rev-vdW-DF2 run on α-cristobalite SiO2(101) with 4.9 single silanols per nm², band of the Si-O stretch of OH bonded to Si (mixed with the motion of the slab's own bonds; one mode per cell) at the reacting site after the step O-HfCl3* + N2H4 → O-HfCl2(NHNH2)* + HCl (earlier: HfCl4 binds at O-H and loses Cl as HCl), 1.6 nm² cell (remark: the product may have lower forms) finished: d_avg of the bonds involved in the stretching mode = 1.628 angstrom